Simulation summary

sinoite (disilicon dinitride oxide), point defect $\mathrm{Ni_{Si}}$, charge -1, spin 3/2, about C1 symmetry, nucleus: O with 1 Si at 1.59 Å and 1 Ni at 1.78 Å, 1.78 Å from the atom with the most spin / HSE06 / PAW-sphere p spin population of the atom: 0.160 electrons
w-aluminium nitride, $\mathrm{Zr_{Al}}$-$\mathrm{Hf_{Al}}$ associate, charge +1, spin 1/2, about C1 symmetry, nucleus: N with 3 Al at 1.87 to 1.89 Å and 1 Zr at 2.10 Å, 2.1 Å from the atom with the most spin / HSE06 / PAW-sphere p spin population of the atom: 0.019 electrons